Simulation summary

r2SCAN+rVV10 with HSE06 band edges predicts that an Al atom occupying a Mg lattice site in ordered MgBr$_{0.5}$Cl$_{1.5}$ [R-3m, no. 166] (atomic position 9e: 0.5, 0, 0) has a no. of unpaired e⁻ (charge +1) of 0.00, a no. of unpaired e⁻ (charge 0) of 1 and a no. of unpaired e⁻ (charge -1) of 0.00.

r²SCAN predicts that CaNi$_5$Ge$_3$(001) [P4/mbm, no. 127] (terminated by half a plane of Ca, with Ge beneath) has a displacement of surface calcium atoms away from the middle of the slab of -0.29 angstrom.

r²SCAN predicts that La$_2$Rh$_3$Al$_9$(100) [Cmcm, no. 63] (LaRhAl$_2$-terminated, with Al beneath) has a displacement of surface lanthanum atoms away from the middle of the slab of 0.29 angstrom, a displacement of surface aluminum atoms away from the middle of the slab of -0.06 angstrom and a displacement of surface rhodium atoms away from the middle of the slab of -0.18 angstrom.

r²SCAN gives a neutral Sb vacancy in Cu2Sb [P4/nmm] (Sb-rich) (remark: ends as Cu on Sb's site beside a vacancy of Cu) an unrelaxed E$_{form}$ of 1.74 eV and a ΔM$_{net}$ of 0.0 Bohr magnetons.

r2SCAN with HSE06 band edges predicts that a Li atom occupying a Mg lattice site in ordered Mg$_{0.8}$Zn$_{0.2}$O [C2/m, no. 12] (Wyckoff position 4i (0.2, 0, 0.8), at the chemical potential limit that most favours the defect) (remark: further charges may be stable) has a defect formation energy at the valence band maximum (q = 0) of 1.09 eV and a defect formation energy at the valence band maximum (q = -1) of 2.19 eV.

r²SCAN predicts that Ni$_6$ZnAl$_8$(10-10) [R-3, no. 148] (Ni$_6$ZnAl$_8$-terminated, with Ni$_6$ZnAl$_8$ beneath) has a γ$_{surf}$ of 1.8 J m-2.

r²SCAN gives a random solid solution of Al$_{3.75}$Ir$_{0.25}$C$_3$ [R-3m, no. 166] a formation energy per atom of -0.1 eV atom⁻¹.

r²SCAN gives Cu$_4$CdZnSn$_2$S$_8$(102) [P-42m, no. 111] (S-terminated, with Cu$_2$ZnSnS$_2$ beneath, from the bulk band edges) a conduction band minimum below the vacuum level of 5.2 eV.